DFT results

r2SCAN run on NaFe4N4 (space group P-3m1, trigonal), (0001) surface plane finished: work function = 2.12 eV
r2SCAN run on Y3N (space group P-3m1, trigonal) finished: density = 4.85 g/cm³, energy above competing phases = 101 meV/atom, cohesive energy = 5.17 eV/atom, states at Fermi level = 0.62 per eV per atom
r2SCAN+U run on La3Cu2InO9 (space group P-3c1, trigonal), (11-20) surface plane finished: surface energy = 1.10 J/m2
r2SCAN+rVV10 run on Mn2Te2Se (space group P-3m1) finished: computed band gap = 0.00 eV
r2SCAN+rVV10 run on IrTaO5 (space group P21/c) finished: volume = 11.1 Å³/atom
HSE06 run on Fe3InO6 (space group Pc, monoclinic) finished: computed least direct gap = 3.50 eV, computed band gap with spin-orbit coupling = 3.48 eV
r2SCAN run on SrO2 (space group I4/mmm, tetragonal) finished: shear modulus = 49 GPa, Young's modulus = 124 GPa
PBEsol run on Ti2Co3RhIn2 (space group Pn-3m, cubic) finished: energy of formation = -0.36 eV/atom
r2SCAN run on BaWF8 (space group P4nc) finished: net moment = 0.00 μB/atom
HSE06 run on Cs3LiGe4 (space group Pnma, orthorhombic) finished: computed band gap = 1.61 eV
r2SCAN run on NdCrAsO (space group P4/nmm, tetragonal) finished: energy of formation = -1.96 eV/atom
r2SCANh run on NbO2 (space group Immm), element: Ca finished: mean binding energy of Ca in the voids = 4.73 eV, mean voltage on filling with Ca = 2.37 V, swelling on filling with Ca = -0.4 %, computed band gap once filled with Ca = 0.20 eV
r2SCAN run on FeNi3Ge4 (space group Pm, monoclinic), (10-1) surface plane finished: surface energy = 1.53 J/m2
r2SCAN+rVV10 run on Au2Sn2O3 (space group P1, triclinic) finished: energy of formation = -1.23 eV/atom
r2SCAN+U run on LiCuO2 (space group R-3m, rhombohedral) finished: energy of formation = -1.25 eV/atom
HSE06 run on NiCm2HfAs2F4 (space group P3m1, trigonal) finished: volume = 15.9 Å³/atom
r2SCAN+rVV10 run on Zn3SnSe5 (space group C222) finished: energy of formation = -0.68 eV/atom
r2SCAN+rVV10 run on Fe2AlSb (space group P-3m1, trigonal) finished: energy of formation = -0.14 eV/atom
r2SCAN run on SrCuSb2O5 (space group R-3, rhombohedral) finished: energy of formation = -1.75 eV/atom
r2SCAN run on LaGaTeO6 (space group Pna21, orthorhombic) finished: net moment = 0.00 μB/atom
r2SCAN run on Co8B (space group Fm-3m, cubic) finished: energy of formation = 0.11 eV/atom
r2SCAN+rVV10 run on GaTiSbO6 (space group P21/c, monoclinic) finished: energy of formation = -2.37 eV/atom
r2SCAN run on CaC2 (space group P2, monoclinic), (10-1) surface plane finished: surface energy = 0.58 J/m2
r2SCAN+DMFT at 600 K run on CaCu3O4 (space group Pm-3n, cubic) finished: magnetic ions' share of the states at the poorer edge of the gap by DMFT, taken as 0 if there is no gap or a wide band sets it = 54 %
r2SCAN run on SrW3 (space group P-3m1, trigonal) finished: volume = 26.9 Å³/atom
r2SCAN run on MgCoSnS3 (space group Pnma) finished: density = 3.71 g/cm³, cohesive energy = 3.93 eV/atom
diffusion Monte Carlo on cohesion (with LDA's fixed nodes, against r2SCAN+rVV10) run on 3C-SiC (space group F-43m, cubic) finished: correction by diffusion Monte Carlo to the cohesive energy = -0.10 eV per atom
HSE06 run on AlReO4 (space group C2/m) finished: computed band gap = 0.85 eV
r2SCAN run on Sr2Al5 (space group Cmcm, orthorhombic), NSP calculation finished: density = 2.87 g/cm³, cohesive energy = 3.34 eV/atom, states at Fermi level = 0.441 per eV per atom
r2SCAN run on Mn2AlSn3Si3 (space group Cmcm, orthorhombic) finished: shear modulus = 44 GPa, Young's modulus = 112 GPa
r2SCAN run on Rh2SbTe6 (space group P-31m, trigonal) finished: density = 7.40 g/cm³, energy above competing phases = 37 meV/atom, cohesive energy = 3.32 eV/atom, states at Fermi level = 0.56 per eV per atom
r2SCAN run on Na2TcPb (space group P-6m2) finished: volume = 25.3 Å³/atom